LDA predicts that Si-doped monoclinic HfO2 (P21/c) with 6.25% of cation sites doped and uncompensated O vacancies on 3.12% of O sites (stress-free, one quasi-random Hf30Si2O62 cell) (remark: not checked against measurements) has a one third of the trace of the static dielectric tensor at fixed strain of 17.2, an orientationally averaged ε∞ of 5.10, a lowest principal static κ at fixed strain of 14.9, an intermediate principal value of the clamped static dielectric tensor of 17.2 and a greatest principal value of the static relative permittivity tensor at zero strain change of 19.6.
LAK + Boltzmann transport with a constant mean free path predicts that CsGa7 (space group R-3m) (r2SCAN structure) (remark: not checked against measurements) has a transverse orbital magnetoresistance Δρ/ρ at Bλ = 100 T nm (averaged over three axes) of 2.6 %, a transverse orbital magnetoresistance Δρ/ρ at Bλ = 1000 T nm (averaged over three axes) of 90 %, a longitudinal orbital MR (three-axis average, field × mean free path = 100 T nm) of 1.3 % and a longitudinal orbital MR (three-axis average, field × mean free path = 1000 T nm) of 18 %.